Simulation summary

With r2SCAN, we obtain for Ca2 Mg5 Y1 (I4/mmm, tetragonal) a V/N of 27.9 A^3/atom.
Calculations on Ca2PdPtO6 (P312) with HSE06 yield a V/N of 13.6 A^3/atom.